Calculated properties

Calculations on trigonal SrCaAu2Ga2 (P-3m1) with r²SCAN yield a lattice constant a of 4.574 Å, a lattice parameter c of 7.670 Å, a D_calc of 7.900 g/cm3, a mean nearest-neighbour (NN) spacing of 2.850 Å, a minimum distance from Au to its nearest neighbors of 2.641 Å and a maximum first-shell bond length around gold of 2.641 Å.
With HSE, we obtain for trigonal Ba2SrTe3 (P-3m1) a lattice constant a of 4.898 Å, a lattice parameter c of 12.01 Å, a D_calc of 4.961 g/cm3, a mean nearest-neighbour (NN) spacing of 3.446 Å and a Te–neighbour distance averaged over the 6 closest atoms of 3.465 Å.
Calculations on tetragonal CaCuSn (P4/nmm) with r²SCAN yield a lattice constant a of 4.482 Å, a lattice parameter c of 6.935 Å, a D_calc of 5.301 g/cm3 and a mean nearest-neighbour (NN) spacing of 2.810 Å.
Calculations on tetragonal Pb4CdS3Se2 (I4mm) (under biaxial strain of +2.25% in the (110) plane) with HSE yield a lattice constant a of 4.274 Å, a lattice parameter c of 30.40 Å, a D_calc of 7.151 g/cm3, a mean nearest-neighbour (NN) spacing of 2.786 Å, a minimum distance from Se to its nearest neighbors of 2.783 Å and a maximum first-shell bond length around selenium of 3.497 Å.
Calculations on tetragonal Zr4GeSi (I422) with r²SCAN yield a lattice constant a of 6.648 Å, a lattice parameter c of 5.353 Å, a D_calc of 6.535 g/cm3, a mean nearest-neighbour (NN) spacing of 2.788 Å, a minimum distance from Si to its nearest neighbors of 2.677 Å and a maximum first-shell bond length around silicon of 2.843 Å.
Calculations on orthorhombic Pd4Ni (Fmmm) with GGA-PBEsol yield a lattice constant a of 3.838 Å, a cell length b of 3.839 Å, a lattice parameter c of 18.73 Å, a D_calc of 11.66 g/cm3, a mean nearest-neighbour (NN) spacing of 2.624 Å and a Ni–neighbour distance averaged over the 12 closest atoms of 2.614 Å.
Calculations on tetragonal Fe2B with r²SCAN yield a lattice constant a of 5.088 Å, a lattice parameter c of 4.237 Å, a D_calc of 7.417 g/cm3, a mean nearest-neighbour (NN) spacing of 2.153 Å and a Fe–neighbour distance averaged over the 15 closest atoms of 2.503 Å. As measured, it has a = 5.078 Å (CuAl2 type) and a density of 7.32 g/cm³ (tetragonal).
With r²SCAN, we obtain for monoclinic Ca2AuGa3 (Cm) (under uniaxial strain of -0.8% in the [001] direction) a lattice constant a of 10.57 Å, a cell length b of 4.452 Å, a lattice parameter c of 7.203 Å, a D_calc of 6.402 g/cm3, a mean nearest-neighbour (NN) spacing of 2.771 Å and a minimum distance from Ga to its nearest neighbors of 2.609 Å.
With r²SCAN, we obtain for monoclinic Cd2Zr3O8 (C2/m) (under uniaxial strain of -0.8% in the [001] direction) a lattice constant a of 10.68 Å, a cell length b of 6.461 Å, a lattice parameter c of 5.491 Å, a D_calc of 5.659 g/cm3, a mean nearest-neighbour (NN) spacing of 2.098 Å and a minimum distance from O to its nearest neighbors of 2.053 Å.
Calculations on tetragonal NaBTiO4 (I-4) with HSE yield a lattice constant a of 4.929 Å, a lattice parameter c of 7.300 Å, a D_calc of 2.728 g/cm3 and a mean nearest-neighbour (NN) spacing of 1.649 Å.
With r²SCAN, we obtain for rhombohedral NaLi4NBr2 (R-3m) a lattice constant a of 3.808 Å, a lattice parameter c of 31.20 Å, a D_calc of 2.856 g/cm3 and a mean nearest-neighbour (NN) spacing of 2.283 Å.
Calculations on BeAg2SnS4 (I-42m) with HSE yield a lattice constant a of 5.253 Å, a lattice parameter c of 12.31 Å, a D_calc of 4.612 g/cm3 and a mean nearest-neighbour (NN) spacing of 2.278 Å.
Calculations on orthorhombic ScBiO4 (Cmmm) with r²SCAN yield a lattice constant a of 6.735 Å, a cell length b of 6.992 Å, a lattice parameter c of 3.282 Å, a D_calc of 6.831 g/cm3 and a mean nearest-neighbour (NN) spacing of 2.090 Å.
With r²SCAN, we obtain for trigonal MgSc2GeO6 (P-3m1) (under biaxial strain of +0.8% in the (0001) plane) a lattice constant a of 3.236 Å, a lattice parameter c of 13.15 Å, a D_calc of 3.940 g/cm3, a mean nearest-neighbour (NN) spacing of 1.975 Å, a minimum distance from O to its nearest neighbors of 1.887 Å and a maximum first-shell bond length around oxygen of 2.040 Å.
With GGA-PBEsol, we obtain for rhombohedral GdYIr3Ga (R3m) a lattice constant a of 5.507 Å, a lattice parameter c of 12.04 Å, a D_calc of 14.06 g/cm3, a mean nearest-neighbour (NN) spacing of 2.692 Å, a minimum distance from Y to its nearest neighbors of 2.963 Å and a maximum first-shell bond length around yttrium of 3.326 Å.
With HSE, we obtain for CdZn2SeTe2 (P2) (+1.2% uniaxial strain along [010]) a lattice constant a of 4.164 Å, a cell length b of 9.873 Å, a lattice parameter c of 4.300 Å, a D_calc of 6.132 g/cm3, a mean nearest-neighbour (NN) spacing of 2.641 Å and a minimum distance from Te to its nearest neighbors of 2.669 Å.